## solid Mo(C13H28N3)(NtBu)2Cl (C13H28N3 has SMILES CC(C)N=C([N-]C(C)C)N(C(C)C)C(C)C), molecular crystal, space group P-1, 2 formula units per primitive cell, hypothetical packing copied from the W analogue
rev-vdW-DF2 results
remark: this method missed its lab check on differences between like compounds; this functional's sublimation energies depend on the pseudopotentials
electronic energy change on sublimation (no vibrational terms): 139.2 kJ/mol
subl. enthalpy (298 K, ΔE_static − 2RT approximation): 134.3 kJ/mol
negative of the intermolecular contribution to the lattice energy (−U_inter): 145.0 kJ/mol
negative of the intramolecular strain energy in the crystal: -5.8 kJ/mol

## sublimation In2(C7H16NO2)2(Me)4(s) → In2(C7H16NO2)2(Me)4(g) (C7H16NO2 has SMILES COCCNCC(C)(C)[O-]), molecular crystal, space group P-1, 2 formula units per primitive cell, hypothetical packing copied from the Al analogue
PBE0-D4//rev-vdW-DF2 results
remark: the same calculation in rev-vdW-DF2 missed its lab check on differences between like compounds
electronic energy change on sublimation (no vibrational terms): 127.7 kJ/mol
subl. enthalpy (298 K, ΔE_static − 2RT approximation): 122.7 kJ/mol
D4 contribution to ΔE_sub (static): 142.9 kJ/mol

## sublimation Li4(C4F9O)4(s) → Li4(C4F9O)4(g) (C4F9O has SMILES [O-]C(C(F)(F)F)(C(F)(F)F)C(F)(F)F), molecular crystal, space group P21/c, 4 formula units per primitive cell
PBE0-D4//rev-vdW-DF2 results
remark: the same calculation in rev-vdW-DF2 missed its lab check on differences between like compounds; the molecule's bonding changes as it leaves the crystal
electronic energy change on sublimation (no vibrational terms): 89.0 kJ/mol
subl. enthalpy (298 K, ΔE_static − 2RT approximation): 84.1 kJ/mol
D4 contribution to ΔE_sub (static): 107.9 kJ/mol

## the sublimation 1/2 Al2(C6H14NO)2(tBu)4(s) → AlC14H32NO(g) (C6H14NO has SMILES CC(C)(C)NCC[O-]), molecular crystal, space group P21/c, 2 formula units per primitive cell, hypothetical packing copied from the Ga analogue
rev-vdW-DF2 results
remark: this method missed its lab check on differences between like compounds; this functional's sublimation energies depend on the pseudopotentials
electronic energy change on sublimation (no vibrational terms): 115.9 kJ/mol
subl. enthalpy (298 K, ΔE_static − 2RT approximation): 111.0 kJ/mol

## solid Ir(C10H16)(C5Me5) (C10H16 has SMILES CC1=C(C)C(C)C(C)=C1C), molecular crystal, space group Pbca, 8 formula units per primitive cell, hypothetical packing copied from the Rh analogue
rev-vdW-DF2 results
remark: this method missed its lab check on differences between like compounds; this functional's sublimation energies depend on the pseudopotentials
electronic energy change on sublimation (no vibrational terms): 107.0 kJ/mol
subl. enthalpy (298 K, ΔE_static − 2RT approximation): 102.0 kJ/mol
negative of the intermolecular contribution to the lattice energy (−U_inter): 109.7 kJ/mol
negative of the intramolecular strain energy in the crystal: -2.7 kJ/mol

## solid Y(bipy)(hfac)3, molecular crystal, space group P21/c, 8 formula units per primitive cell, hypothetical packing copied from the Dy analogue, an ordered model of a disordered crystal
r2SCAN+rVV10//rev-vdW-DF2 results
remark: the same calculation in rev-vdW-DF2 missed its lab check on differences between like compounds
electronic energy change on sublimation (no vibrational terms): 196.3 kJ/mol
subl. enthalpy (298 K, ΔE_static − 2RT approximation): 191.3 kJ/mol

## solid Ga(C5H15N2Si)3 (C5H15N2Si has SMILES CN(C)[N-][Si](C)(C)C), molecular crystal, space group P-1, 4 formula units per primitive cell, hypothetical packing copied from the In analogue
rev-vdW-DF2 results
remark: this method missed its lab check on differences between like compounds; this functional's sublimation energies depend on the pseudopotentials
electronic energy change on sublimation (no vibrational terms): 132.0 kJ/mol
subl. enthalpy (298 K, ΔE_static − 2RT approximation): 127.0 kJ/mol
negative of the intermolecular contribution to the lattice energy (−U_inter): 136.7 kJ/mol
negative of the intramolecular strain energy in the crystal: -4.7 kJ/mol

## solid Er(C11H20N2)(C11H19N2)3 (C11H20N2 has SMILES CC(C)(C)c1cc(C(C)(C)C)[nH]n1, C11H19N2 has SMILES CC(C)(C)c1cc(C(C)(C)C)[n-]n1), molecular crystal, space group P21/c, 4 formula units per primitive cell
PBE0-D4//rev-vdW-DF2 results
remark: the same calculation in rev-vdW-DF2 missed its lab check on differences between like compounds
electronic energy change on sublimation (no vibrational terms): 154.6 kJ/mol
subl. enthalpy (298 K, ΔE_static − 2RT approximation): 149.7 kJ/mol
D4 contribution to ΔE_sub (static): 196.2 kJ/mol

## solid C12H28GeN2O2Se (SMILES CC1(C)C[N+](C)(C)[Ge-]2([Se-])([O]1)[O]C(C)(C)C[N+]2(C)C), molecular crystal, space group P21/c, 4 formula units per primitive cell
r2SCAN-D4//rev-vdW-DF2 results
remark: the same calculation in rev-vdW-DF2 missed its lab check on differences between like compounds
electronic energy change on sublimation (no vibrational terms): 108.1 kJ/mol
subl. enthalpy (298 K, ΔE_static − 2RT approximation): 103.2 kJ/mol
D4 contribution to ΔE_sub (static): 65.4 kJ/mol